| Crystal | Symmetry | Case | Functional | Remark | Result |
|---|---|---|---|---|---|
| zirconium diboride | P6/mmm, #191 | vacancy-mediated migration of Cd, substituting for Zr, as a complex with a vacant Zr site | RPBE on r²SCAN geometries | the same calculation in r2SCAN missed its lab check; may not be converged with the cell's size | activation energy of diffusion at a fixed vacancy concentration 4.94 eV |
| amorphous In-Ga-Zn oxide (In:Ga:Zn = 1:3:6) | - | Ga atom (neighbours O at 1.82, 1.89 and 1.93 Å; nearest metal Zn at 2.72 Å; 2.33 Å from the defect) with the most spin in its sphere at an O vacancy holding one H (charge 0; as H on metal; the missing O was bonded to 1 In, 2 Ga and 1 Zn; nearest metals Zn at 1.7 Å, Ga at 1.9 Å, Ga at 2.3 Å, In at 2.7 Å and Ga at 3.2 Å) | r²SCAN | a learned potential made the glass; it may ionize in a larger cell; this form is never the stable one in HSE06 | integrated s spin density within the atom's PAW sphere 0.106 electrons; on-site p spin magnetisation within the PAW radius 0.086 electrons; spin-up minus spin-down d occupation in the atom's PAW sphere 0.012 electrons |
| encounter complex of RhCl(PF₃)₂ and CH₃CH(CH₃)OH in the gas-phase protolysis yielding Rh(CH₃CH(CH₃)O)(PF₃)₂ and HCl | - | singlet state | PBE0-D3(BJ)//ωB97X-D3(BJ) | not checked against measurements | H − H(separated reactants) at 298 K -117.7 kJ/mol |
| baddeleyite-type hafnium oxide | - | Sc dopant on a Hf site neighboring a Nb dopant on a Hf site, charge +1, spin 1/2, about C1 symmetry, nucleus: Hf with 7 O at 2.05 to 2.23 Å, 2.23 Å from the atom with the most spin | r²SCAN on HSE06 geometries | - | Voronoi atomic spin population ρ -0.012 electrons |
| amorphous form of Ga₂O₃ | - | O atom (neighbours Ga at 1.84 Å (which has 3 O), Ga at 1.88 Å (5 O), Ga at 1.98 Å (3 O); 2.39 Å from the defect) at an O vacancy with one H 3.4 Å away (charge 0; as H on metal; the missing O was bonded to 3 Ga; the metals nearest to the vacant site are Ga at 2.2 Å, Ga at 2.4 Å, Ga at 2.6 Å, Ga at 3.1 Å and Ga at 3.3 Å) | r²SCAN | not checked against measurements; a learned potential made the glass; this form is never the stable one in HSE06 | ¹⁷O a_iso -88.0 MHz; principal ¹⁷O HFCC (smallest in magnitude) -77.0 MHz; principal value of A(¹⁷O) with the second-largest magnitude -78.0 MHz; largest-magnitude principal component of the oxygen-17 hyperfine interaction -108 MHz |
| amorphous In-Zn mixed oxide with a molar In-to-Zn ratio of 5:1 | - | O atom (of a hydroxyl; neighbours Zn at 2.06 Å (which has 4 O), In at 2.23 Å (6 O), In at 2.28 Å (5 O); H at 0.982 Å; 0.98 Å from the defect) at interstitial H (charge +1; as a hydroxyl; nearest metals In at 2.4 Å, Zn at 2.5 Å, In at 2.6 Å, Zn at 2.9 Å and In at 3.2 Å), spectrum broadened by 1 eV, photon energies calibrated using the experimental ZnO peak | LAK with a full core hole on r²SCAN geometries | not checked against measurements; a learned potential made the glass | O K-edge XAS peak cross-section (1st of 2 peaks) 1.27 Mb; maximum cross-section σ_max of O K-edge absorption peak 2 of 2 0.46 Mb |
| bare GaAs(110) surface | - | reaction AsH2C(CH3)3(g) → AsHC(CH3)3* + H* (dissociative adsorption; AsHC(CH3)3 goes to the Ga atom and H to the As atom) at two top atoms that face each other across a trough (bare Ga and bare As), slab model with a 1.35 nm² lateral cell | r²SCAN+rVV10 | - | Bader charge of reacting Ga (TS) 0.70 e; Bader charge of reacting H (TS) 0.00 e |
| germanium | - | vanadium substitutional, at the experimental lattice, charge -1, S = 1, approximate Td symmetry | r²SCAN on HSE06 geometries | - | total spin population on the Ge atoms -0.20 electrons; total spin population on the V atoms 2.20 electrons |
| amorphous Ta3N5 | - | reaction Ta-N + NH3 → Ta-NH2 + H-N of one molecule with one Ta-N bond, at one 2.04 Å bond picked as typical, with the attacked Ta bonded to 6 N, and the leaving N to 4 Ta at angles of 99°, 112° and 127° to the bond, with the molecule beside it, before it reacts | r²SCAN+rVV10 | a learned potential made the glass; other bonds change too | Ta–N distance (attacked atom to leaving atom) 2.05 Å; interatomic distance from the attacked Ta center to the N of the reacting molecule 3.41 Å; separation between the incoming molecule's N and the transferred H 1.02 Å; d(N_leaving–H_transferred) 3.49 Å |
| N in-diffusion at Co/Si-terminated CoSi(100) | - | most weakly bound N adatom at a coverage of 10.3 atoms/nm² (8 per cell), the rest remaining adsorbed, from its most stable surface site to its most stable subsurface site within 2.15 Å of the surface | RPBE on rescaled rev-vdW-DF2 geometries | not checked against measurements; metastable, as a structure with another adatom moved lies over 1 eV lower; a whole plane shifted sideways, so it may depend on the slab's size; the saddle leads to a state with a displaced host atom; not the effective barrier, as the route passes a lower minimum that would trap the atom | transition-state energy relative to the initial state, excluding zero-point energy 0.05 eV |
| AlN, layered hexagonal, buckling suppressed by constraint, cation-site dopants Ca (16.7%) and Ge (16.7%) | - | fully relaxed Al₃₂Ca₈Ge₈N₄₈ supercell, one special quasi-random structure | HSE06 on r²SCAN+rVV10 geometries | this method missed its lab check | calculated band gap Eg (counting any defect levels) 2.58 eV |
| atomic Si adsorbed on δ-Ni₂Si(100) (indexed with b < a < c, Ni termination) pre-dosed to 3.8 SiCl per nm² | - | slab area 1.05 × 10⁻¹⁴ cm² per cell | r²SCAN+rVV10//rev-vdW-DF2 | the same calculation in rev-vdW-DF2 missed its lab check on clean surfaces; the surface itself rearranges | adsorption energy relative to that on the clean surface (positive = destabilized) -0.08 eV |
| the sublimation 1/2 Al2(C8H15N2)2(Et)4(s) → AlC12H25N2(g) (C8H15N2 has SMILES CCC(C)N=C1CCC[N-]1) | - | molecular crystal, space group P21/c, 2 formula units per primitive cell | PBE0-D4//rev-vdW-DF2 | the same calculation in rev-vdW-DF2 missed its lab check on differences between like compounds | Δ_subH at 298 K 120.2 kJ/mol |
| amorphous In-Zn oxide (In:Zn = 1:1) | - | O atom (bonded to 3 In and 2 Zn at 2.06 to 2.29 Å), defect-free, quenched sample 6 | r²SCAN | such values missed their lab check; a learned potential made the glass | electric quadrupole coupling constant C_Q of the O-17 nucleus 1.24 MHz; ηQ 0.27 |
| wurtzite GaN | P63mc | Ca on Ga's site next to interstitial H, charge 0 | r²SCAN | such values missed their lab check, which had only other elements | initial-state Ga 2p core-level shift ΔEB with respect to the perfect crystal for the atom at 2.1 Å from the defect centre 0.39 eV; initial-state Ga 2p core-level binding-energy shift relative to the perfect crystal, averaged over 2 atoms 2.2 Å from the defect center 0.42 eV; initial-state Ga 2p core-level binding-energy shift relative to the perfect crystal, averaged over 3 atoms 3.9 Å from the defect center 0.16 eV |
| amorphous Ga-Zn mixed oxide with a molar Ga-to-Zn ratio of 5:1 | - | Ga atom (bonded to 5 O; 3.44 Å from the defect) at interstitial H (charge +1; as a hydroxyl; nearest metals Ga at 2.5 Å, Ga at 2.6 Å, Ga at 3.1 Å, Ga at 3.4 Å and Ga at 3.5 Å) | LAK on r²SCAN geometries | such values missed their lab check; a learned potential made the glass | ⁷¹Ga quadrupole coupling constant (C_Q) 6.9 MHz |